Calculated properties

Formula; Case; Theory; Remark; O K-edge XAS peak cross-section (1st of 3 peaks) [Mb]; O K-edge XANES peak height (absolute cross section, 2nd of 3 peaks) [Mb]; σ_abs at the 3rd of 3 O K-edge peaks [Mb]
InGaZnO4 (amorphous, low density, 4.75 g/cm³); O atom (neighbours Zn at 1.86 Å (which has 3 O), Zn at 1.93 Å (4 O), In at 2.05 Å (5 O)), undefected host, quenched structure no. 1, broadening width 1 eV, energies corrected to reproduce the experimental peak in ZnO; r2SCAN with half a core hole; "not checked against measurements; a learned potential made the glass"; 1.25; 0.86; 0.55